First-principles data

a free-standing (100) film of 6 cation layers cut from rutile (P42/mnm) TiO2, 2×2 cell, with 1 × (3 O replaced by 2 N) on each face per 54 Å² cell
functional: r2SCAN+rVV10
remark: not checked against measurements
mean d(M–N_3c) on the lower-E_vac face: 1.89 angstrom
⟨q_Bader⟩ of N bound to 3 cations at the lower-E_vac surface: -1.36 e
mean d(M–O_2c) on the lower-E_vac face: 1.83 angstrom
⟨q_Bader⟩ of O bound to 2 cations at the lower-E_vac surface: -1.10 e
mean d(M–O_3c) on the lower-E_vac face: 2.00 angstrom
⟨q_Bader⟩ of O bound to 3 cations at the lower-E_vac surface: -1.20 e